Calculated properties

Within RPBE//rev-vdW-DF2, the reaction Co(acac)3* → Co(acac)2* + acac* on Si-terminated CoSi2(111) precovered with 2.0 acac per nm² (1.49 nm² cell, acac: acetylacetonate) (remark: the surface itself rearranges; a lower path may have been missed; DFT didn't follow the whole path) is found to have a transition-state level on the energy profile, with the gas-phase reactant as zero of 4.13 eV.
An In atom (bonded to 6 O; 2.69 Å from the defect) at interstitial H (charge -1; as a hydroxyl; nearest metals In at 2.6 Å, In at 2.7 Å, In at 2.7 Å, In at 2.9 Å and In at 3.5 Å) in amorphous-phase In2O3 was studied in LAK on r2SCAN geometries (remark: such values missed their lab check, which had only other elements; a learned potential made the glass; it may ionize in a larger cell; metals trap two of the electrons, and in HSE06 such forms are almost never as stable as charge +1; includes a lasting rearrangement of the glass), where its QCC C_Q for In-115 equals 208 MHz.
Within DD-r2SCAN, substitutional Hf on the Si site next to substitutional F on the O site in quartz (silicon(IV) oxide) (P3221, trigonal) (net spin 0 μB at charge +1 and 1 μB at charge 0, in a metastable form at charge 0) (remark: it has rearranged away from the named sites; one charge is never the lowest (negative U); other motions may carry the capture; one vibration describes it poorly; such barriers missed their lab check, and real ones can be far lower) is found to have an activation barrier for capture of an electron at charge +1, Marcus model of 0.07 eV.
the reaction Rh(CH2CHCHCH2)(Cp)* → Rh(Cp)* + CH2CHCHCH2* on Rh(111) precovered with 12.7 H per nm² (1.57 nm² cell) was studied in harmonic transition-state theory on RPBE//rev-vdW-DF2 (remark: no saddle was found on the path; may be too fast, as any rise to the separated fragments isn't counted), where its log10 of the reactive uptake coefficient at 300 °C, excluding site blocking by the layer equals -16.5.
CH2NH2* → CH2NH* + H* on Si/Ti-terminated Ti5Si3(0001) was studied in RPBE//rev-vdW-DF2 (remark: the program warned about an electronic state), where its forward barrier E_a,fwd, referenced to the adsorbed reactant equals 1.31 eV.
The reaction Si-N-H* + AlMe3 → Si-N-AlMe2* + CH4 (next cycle's ligand exchange; following N-H* + SiCl4 → N-SiCl3* + HCl and then N-SiCl3* + NH3 → N-SiCl2(NH2)* + HCl and then N-SiCl2(NH2)* + NH3 → N-SiCl(NH2)2* + HCl and then N-SiCl(NH2)2* + NH3 → N-Si(NH2)3* + HCl; the grafted Si is bonded to one NH of the surface) on β-Si3N4(0001) terminated with 6.0 NH2 and 6.0 NH groups per nm² (1.50 nm² cell) was studied in transition-state theory on rev-vdW-DF2//r2SCAN+rVV10 (remark: r2SCAN+rVV10 missed its lab check on barriers), where its common logarithm of the reaction rate in s⁻¹ per open site under 1 Torr of reactant gas at 300 °C equals 1.7, its common logarithm of the reaction rate in s⁻¹ per open site under 1 Torr of reactant gas at 400 °C equals 1.4, its log10 of the rate constant (s⁻¹) for reaction from the adsorbed state at 100 °C equals -2.8, its log10 of the rate constant (s⁻¹) for reaction from the adsorbed state at 200 °C equals 0.3, its log10 of the rate constant (s⁻¹) for reaction from the adsorbed state at 300 °C equals 2.3 and its log10 of the rate constant (s⁻¹) for reaction from the adsorbed state at 400 °C equals 3.7.
An O atom (bonded to 3 Ga; 3.03 Å from the defect) at an O vacancy holding one H (charge +1; as H on metal; the missing O was bonded to 2 Ga and 1 Zn; nearest metals Ga at 1.7 Å, Zn at 3.0 Å, Ga at 3.0 Å, Ga at 3.2 Å and Ga at 3.5 Å) in amorphous Ga-Zn mixed oxide with a molar Ga-to-Zn ratio of 2:1 was studied in LAK on r2SCAN geometries (remark: such values missed their lab check; a learned potential made the glass; includes a lasting rearrangement of the glass), where its ¹⁷O quadrupolar coupling constant C_Q equals 4.26 MHz.
Within DD-PBE0 on HSE06 geometries, F at an interstitial site next to substitutional N on the O site in monoclinic zirconium(IV) oxide (charge -1, spin 1/2, on the O site with 3 Zr at a mean 2.09 Å, about C1 symmetry) (remark: this charge is never the stable one) is found to have a total spin-up minus spin-down population of the F atoms of 0.08 electrons, a total spin-up minus spin-down population of the N atoms of 0.79 electrons, a total spin-up minus spin-down population of the O atoms of 0.12 electrons and a total spin-up minus spin-down population of the Zr atoms of 0.01 electrons.
Within DFT (r2SCAN), a vacancy of Ge next to interstitial H in rutile GeO2 (P42/mnm) (charge -3, Cs symmetry, local vibrational mode: the highest of 2, mainly a stretch of O-H) is found to have a ν_anh(0→1) of the uncoupled mode of 3152 cm-1, an anharmonic v = 0 → 2 transition wavenumber of 6067 cm-1, an anharmonic fundamental ν_01 after H → D isotopic substitution of 2341 cm-1, an anharmonicity-corrected H/D isotopic wavenumber ratio of 1.346 and a relative frequency shift due to anharmonicity Δν_anh/ν_harm of -6.5 %.
magnesium on the aluminum site near the interface of a-Al2O3 on a-InGaZnO4 (0.5 Å into the amorphous Al2O3 from interface 2, at a site bonded to 4 O) was studied in TASK (remark: one site in one model; shallow levels aren't counted), where its stable charge state at the VBM of amorphous InGaZnO4 equals 0.00 e and its stable defect charge for the Fermi level at the bottom of the conduction band of amorphous InGaZnO4 equals -1 e.
Within r2SCAN with half a core hole, an O atom (neighbours Ga at 1.95 Å (which has 4 O), Zn at 1.95 Å (4 O), Zn at 1.96 Å (4 O), Zn at 2.02 Å (4 O)) in amorphous Ga-Zn oxide (Ga:Zn = 1:5) (defect-free, quenched sample 3, 1 eV broadening, energy scale calibrated to ZnO's measured peak) (remark: not checked against measurements; a learned potential made the glass) is found to have a maximum cross-section σ_max of the 1st of 2 O K-edge absorption peaks of 1.01 Mb and an O K-edge absorption cross section at the 2nd of 2 peaks of 1.33 Mb.
Cd on Ga's site next to Cd on Ga's site in wurtzite GaN (P63mc) (charge -1, spin 1/2, about Cs symmetry, nucleus: N with 2 Ga at 1.89 Å and 2 Cd at 2.19 Å, with the most spin) was studied in hybrid DFT (HSE06), where its smallest-magnitude principal value of the ¹⁴N hyperfine tensor equals -6.89 MHz, its intermediate-magnitude principal value of the ¹⁴N hyperfine tensor equals -7.50 MHz, its largest-magnitude principal value of the ¹⁴N hyperfine tensor equals 80.1 MHz and its core spin-polarisation contribution to the ¹⁴N Fermi contact term equals -29.9 MHz.
[Ge(C2H2O3)(OH)4]2- (solvent: water) (octahedral, singlet, ligand bound by 1 alcohol O and 1 carboxyl O; ligand, in any protonation state: glycolate) was studied in ωB97M-V/SMD//B3LYP-D4 with 12 explicit outer waters, where its total outer-water charge (IAO) equals -0.73 e.
Within r2SCAN molecular dynamics, the O primary knock-on atom (PKA) in HfO2 (hafnium(IV) oxide) (monoclinic baddeleyite structure, axes a < b < c, β = 99°, bonded to 4 Hf, 192-atom cell at 0 K, kicked about 3° off [100], 61° from pointing at a bonded neighbour, on a line that passes 1.1 Å from the O atom 2.8 Å ahead, one trajectory after a recoil of 42.8 eV) is found to have a number of hafnium vacancies remaining of 0.00, a number of oxygen vacancies remaining of 1, a number of displaced atoms remaining (interstitial, off-site or antisite) of 2, a N_repl (same-species replacements) of 0.00 and a final distance of the primary recoil atom from its original lattice site of 7.1 Å.
Within HSE06 on r2SCAN geometries, an O atom (bonded to 3 Ga at 1.86 to 1.93 Å) in non-crystalline In–Ga–Zn oxide with [In]:[Ga]:[Zn] = 2:3:1 (defect-free, quenched sample 4) (remark: such values missed their lab check; a learned potential made the glass) is found to have a ¹⁷O quadrupolar coupling constant C_Q of 6.07 MHz.
Within ωB97X-D3(BJ), the product complex of the gas-phase abstraction Rh(EtCp)(CO)2 + O → Rh(cyclo[C(CHCH3)CHCHCHCH])(CO)2 + OH (triplet) is found to have a length of the C–H bond that is cleaved in the reaction of 4.46 Å, a Mayer bond order (MBO) of the C–H bond cleaved during the reaction of 0.00, a r(O–H) for the bond made in the reaction of 0.97 Å and a Mayer bond order (MBO) of the O–H bond created during the reaction of 0.97.
Within LC-ωPBE-D3(BJ)/SMD//B3LYP-D4 with no outer waters, the aqueous conversion of [Ge(C9H6NO)(OH)3] (trigonal bipyramidal, singlet, ligand bound by 1 phenolic O and 1 ring N) to [Ge(C9H6NO)(OH)3(H2O)] (octahedral, singlet, ligand bound by 1 phenolic O and 1 ring N) (balanced by liquid water; ligand, in any protonation state: 8-hydroxyquinolinate) (remark: not checked against measurements) is found to have a Gibbs energy change under standard-state conditions at 25 °C of 22.0 kJ/mol.
The substitutional-interstitial Mn-N pair (Mn on the Mo site) in Mo (molybdenum) (Im-3m, cubic) (108-site supercell, 3.52 Å apart, sharing 2 host neighbours, N beside 6 Mo) was studied in DFT (r2SCAN) (remark: not checked against measurements; the functionals find different magnetic states; this functional magnetizes the host in some of these cells, perhaps spuriously; the interaction reaches far, so further shells and periodic images may matter), where its binding energy (positive for attraction) equals 0.153 eV.
Ru at the Σ9 (114)[1-10] symmetric tilt grain boundary in fcc Ir (0.8 solute atoms per nm²) was studied in DFT (PBEsol) (remark: the same calculation in r2SCAN missed its lab check; a lower structure may exist; the solute's site lies off the boundary plane), where its segregation energy at the most stable site, relative to the most stable site in bulk Ir (negative = bound) equals 0.00 eV.
Substitutional Rh on the Ga site in cubic gallium monophosphide (with the pure elements as reservoirs) was studied in r2SCAN with HSE06 band edges (remark: not checked against measurements), where its formation energy for E_F in the middle of the band gap equals 1.57 eV and its q minimizing the formation energy E_f(q) at E_F = E_g/2 above the VBM equals 0.00 e.
gaseous AlF(NH2)2 (name: diamidofluoroaluminium) was studied in binary-encounter-Bethe (BEB) theory on G0W0 levels//ωB97X-D3(BJ) (remark: not checked against measurements), where its electron impact energy at maximum σ_ion equals 82 eV.
Within r2SCAN+rVV10, the reaction Sr-O + NH3 → Sr-NH2 + H-O of one molecule with one Sr-O bond in vitreous SrTiO3 (at one 2.5 Å bond picked as typical, with the attacked Sr bonded to 8 O, and the leaving O to 1 Ti and 3 Sr at angles of 94°, 106° and 114° to the bond) (remark: barely checked against measurements; a learned potential made the glass; other bonds change too; probably about 0.2 eV too low, to judge by coupled cluster on molecules; the search is unsure in glasses with a metal) is found to have a relative TS energy ΔE_TS (w.r.t. the gas-phase reactant and guest-free glass) of 1.50 eV and an activation energy relative to the molecule's lowest-energy state next to the bond of 0.79 eV.
Within r2SCAN+rVV10//rev-vdW-DF2, the reaction HCHO* → CH2* + O* on Ru(0001) precovered with 2.9 tmm per nm² (1.02 nm² cell, tmm: trimethylenemethane) (remark: not checked against measurements) is found to have an energy of reaction with all species adsorbed separately of -0.98 eV.
a β-Ga2O3(100) slab in vacuum (6 cation layers, bulk space group C2/m) (indexed on a 12.2 × 3.0 × 5.8 Å cell, 2×1 cell, bare, doped with 1 In for Ga per 35 Å² cell, dopants in the second cation layer) was studied in one-shot HSE06 on r2SCAN+rVV10 orbitals and geometries (remark: not checked against measurements; the k-mesh can miss a band edge), where its ionisation energy at the face closer to the dopants equals 8.02 eV, its ionization energy at the surface far from the dopants equals 8.18 eV, its electron affinity χ on the dopant side equals 4.10 eV, its electron affinity (EA) at the face farther from the dopants equals 4.27 eV and its calculated VBM–CBM gap (counting any surface states) equals 3.92 eV.